{"formula": "AgZnGaTe3", "sg": "C2221", "xc": "r2SCAN+rVV10", "volume [Å³/atom]": 30}
{"formula": "SrSn3Se4", "sg": "Pm-3m", "xc": "r²SCAN", "volume [Å³/atom]": 28}
{"formula": "RbZnAuS2", "sg": "Cmme", "xc": "r²SCAN", "volume [Å³/atom]": 25}
{"formula": "Sc4CoPd3", "sg": "P4/mmm", "xc": "r²SCAN", "volume [Å³/atom]": 17}
{"formula": "Sr3GeO5", "sg": "I4cm", "xc": "r2SCAN+rVV10", "volume [Å³/atom]": 15}
{"formula": "Ag2MgGeO4", "sg": "I-4", "xc": "r²SCAN", "volume [Å³/atom]": 14}
{"formula": "gallium(III) telluride", "sg": "Cc", "xc": "vdW-DF-cx", "volume [Å³/atom]": 31}
{"formula": "Sc3Au4Ga7", "sg": "C2/m", "xc": "GGA-PBEsol", "volume [Å³/atom]": 18}